LiNO3 (space group R-3c), +1% uniaxial strain along [11-20], other dimensions held by DFT-PBEsol => min. optical phonon freq. at Γ (imag. as negative) 126.9 1/cm, ⟨ε_∞⟩ 2.700, isotropically averaged refractive index n(λ → ∞) 1.643 [experiment: unstrained LiNO3 (trigonal, R-3c): refractive index = 1.435 (at 589 nm, least principal value)]
Mg₄ScNbO₈ (space group I4̄, tetragonal) by DFT-PBE => crystallographic density D_x 3.126 g/cc, average nearest-neighbor distance 1.912 Å, a-axis length 7.345 Å, cell parameter along the c axis 7.150 Å, average distance from the Sc site to its 4 nearest neighbors 1.982 Å
Co₂AgCu₂ (space group R3̄m, rhombohedral) by DFT-r2SCAN => volume per atom 12 Å³/atom
ordered Sn₀.₅Ge₀.₅ (space group P6₃mc, hexagonal) by PBE+D3(BJ) => volume per atom 29 Å³/atom